{"compound": "Ru1 Si2 Zr2", "space_group": "P4/mbm, tetragonal", "method": "PET-OMat-S (machine-learned potential)", "formation energy from the elements [eV/atom]": -0.92}
{"compound": "TiW2RuN4", "space_group": "P-3m1", "method": "SevenNet-0 (machine-learned potential)", "formation energy from the elements [eV/atom]": -0.47}
{"compound": "Sr2PbS4", "space_group": "P21/m", "method": "rev-vdW-DF2", "remark": "doubtful: it includes the strain energy of another functional's geometry", "formation energy from the elements [eV/atom]": -1.30}
{"compound": "Ba2 Ir1 Ni1 O6", "space_group": "Fm3̄m, cubic", "method": "HSE06", "formation energy from the elements [eV/atom]": -1.79}
{"compound": "Ag2 In1", "space_group": "Cm, monoclinic", "method": "r2SCAN", "formation energy from the elements [eV/atom]": -0.02}
{"compound": "Cu4 P2 Sr1", "space_group": "R3̄m, rhombohedral", "method": "LDA", "formation energy from the elements [eV/atom]": -0.44}
{"compound": "In1 Lu1 Mg1 Sc1", "space_group": "F4̄3m, cubic", "method": "PBEsol", "formation energy from the elements [eV/atom]": -0.30}
{"compound": "N2 Nb2 Ti1 V1", "space_group": "Imm2, orthorhombic", "method": "r²SCAN+SOC", "formation energy from the elements [eV/atom]": -1.02}
{"compound": "Sr4CaO5", "space_group": "I4/m", "method": "PBEsol", "formation energy from the elements [eV/atom]": -2.84}
{"compound": "Sc9HfZr2", "space_group": "Immm", "method": "r2SCAN", "formation energy from the elements [eV/atom]": 0.06}
{"compound": "Cd1 Mo1 N2", "space_group": "P6₃/mmc, hexagonal", "method": "LDA", "formation energy from the elements [eV/atom]": -0.38}
{"compound": "Pt2 Ru1 Zn1", "space_group": "P4/mmm, tetragonal", "method": "LDA", "formation energy from the elements [eV/atom]": -0.07}